First-principles data

With DFT-LDA, we obtain for antipolar orthorhombic Hf$_{0.5}$Zr$_{0.5}$O$_{2}$ (Pbca) with 6.25% of the cations replaced by Al and 3.12% of the anions by F (stress-free, one quasi-random Hf15Zr15Al2O62F2 cell) (remark: not checked against measurements) an energy difference from the polar Pca2_1 phase, E − E(Pca2_1) of -4.2 meV per formula unit. Calculations on antipolar orthorhombic (Pbca) HfO2 with S on 1.56% of the anion sites (stress-free, Hf32O63S cell) with r2SCAN+rVV10 (remark: not checked against measurements) yield an energy difference from the polar Pca2_1 phase, E − E(Pca2_1) of -21.5 meV per formula unit. Calculations on antipolar orthorhombic (Pbca) ZrO2 with Al on 6.25% of the cation sites, Si on 3.12% of the cation sites and compensating vacancies on 1.56% of the O sites (stress-free, one quasi-random Zr29Al2SiO63 cell) with DFT-LDA (remark: not checked against measurements; the polar phase is strongly distorted) yield an energy difference from the polar Pca2_1 phase, E − E(Pca2_1) of 18.9 meV per formula unit. With DFT-LDA, we obtain for cation–anion co-doped tetragonal ZrO$_{2}$ (P42/nmc) with La on 6.25% of cation sites and Cl on 3.12% of anion sites (stress-free, one quasi-random Zr30La2O62Cl2 cell) (remark: the same calculation in r2SCAN+rVV10 missed its lab check; the tetragonal cell is distorted, and is tetragonal only on average) an energy difference from the polar Pca2_1 phase, E − E(Pca2_1) of 8.3 meV per formula unit. Calculations on t-ZrO$_{2}$ (space group P42/nmc) with 3.12% of the anion sites occupied by Se (stress-free, Zr32O62Se2 cell) with GGA-PBEsol (remark: the same calculation in r2SCAN+rVV10 missed its lab check; the tetragonal cell is distorted, and is tetragonal only on average) yield an energy difference from the polar Pca2_1 phase, E − E(Pca2_1) of 21.8 meV per formula unit. Calculations on antipolar Pbca-Hf$_{0.75}$Zr$_{0.25}$O$_{2}$ with 6.25% of the host cations replaced by silicon (stress-free, one quasi-random Hf23Zr7Si2O64 cell) with GGA-PBEsol (remark: not checked against measurements) yield an energy difference from the polar Pca2_1 phase, E − E(Pca2_1) of 13.4 meV per formula unit. With HSE06 on r2SCAN+rVV10 geometries, we obtain for Ge+Ti co-substituted ZrO$_{2}$ with the tetragonal P42/nmc structure (cation-site fractions: 6.25% Ge, 6.25% Ti) (stress-free, one quasi-random Zr28Ge2Ti2O64 cell) (remark: the same calculation in r2SCAN+rVV10 missed its lab check; the polar phase is strongly distorted) an energy difference from the polar Pca2_1 phase, E − E(Pca2_1) of -8.9 meV per formula unit. With HSE06 on r2SCAN+rVV10 geometries, we obtain for tetragonal (P42/nmc) Hf$_{0.5}$Zr$_{0.5}$O$_{2}$ co-doped with La on 3.12% and Gd on 3.12% of the cation sites, with compensating vacancies on 1.56% of the O sites (stress-free, one quasi-random Hf15Zr15LaGdO63 cell) (remark: the same calculation in r2SCAN+rVV10 missed its lab check; the tetragonal cell is distorted, and is tetragonal only on average) an energy difference from the polar Pca2_1 phase, E − E(Pca2_1) of 16.3 meV per formula unit. With DFT-LDA, we obtain for cation–anion co-doped tetragonal ZrO$_{2}$ (P42/nmc) with Al on 3.12% of cation sites and Cl on 1.56% of anion sites (stress-free, one quasi-random Zr31AlO63Cl cell) (remark: the same calculation in r2SCAN+rVV10 missed its lab check) an energy difference from the polar Pca2_1 phase, E − E(Pca2_1) of 4.3 meV per formula unit. Calculations on t-phase Hf$_{0.75}$Zr$_{0.25}$O$_{2}$ (P42/nmc) with 6.25% Ca (cation-site basis) and 3.12% compensating O vacancies (O-site basis) (stress-free, one quasi-random Hf23Zr7Ca2O62 cell) with HSE06 on r2SCAN+rVV10 geometries (remark: the same calculation in r2SCAN+rVV10 missed its lab check; the tetragonal cell is distorted, and is tetragonal only on average) yield an energy difference from the polar Pca2_1 phase, E − E(Pca2_1) of -14.2 meV per formula unit. With DFT-LDA, we obtain for carbon-doped ZrO$_{2}$, monoclinic P21/c polymorph, 1.56% anion-site substitution, 1.56% of O sites vacant as compensation (stress-free, Zr32CO62 cell) (remark: not checked against measurements) an energy difference from the polar Pca2_1 phase, E − E(Pca2_1) of -47.9 meV per formula unit. With HSE06 on r2SCAN+rVV10 geometries, we obtain for Al,Si-codoped m-HfO$_{2}$ (P21/c), 12.5% Al and 6.25% Si per cation site, compensating V_O on 3.12% of O sites (stress-free, one quasi-random Hf26Al4Si2O62 cell) (remark: not checked against measurements) an energy difference from the polar Pca2_1 phase, E − E(Pca2_1) of -100.1 meV per formula unit.